| Compound | Symmetry | Case | Theory | Result |
|---|---|---|---|---|
| diamond cubic Si | Fd-3m | Ge on Si's site next to interstitial Fe, charge +1, spin 3/2, about Cs symmetry, nucleus: Ge with 4 Si at 2.39 to 2.43 Å and 1 Fe at 2.83 Å, part of the defect, 2.83 Å from the atom with the most spin | DD-PBE0 on HSE06 geometries | net spin on the atom (in its Voronoi cell) -0.011 electrons |
| 4H-SiC | No. 186 | vacancy-fluorine pair (V_Si–F_i), 4H polytype, charge -1, spin 1, on the hexagonal site of Si, about Cs symmetry, nucleus: Si with 4 C at 1.82 to 1.90 Å, 1.82 Å from the atom with the most spin, mean of 4 alike | DFT-HSE06 | net spin on the atom (in its Voronoi cell) 0.006 electrons; net s spin on the atom (in its PAW sphere) -0.003 electrons; net p spin on the atom (in its PAW sphere) -0.006 electrons; net d spin on the atom (in its PAW sphere) 0.008 electrons |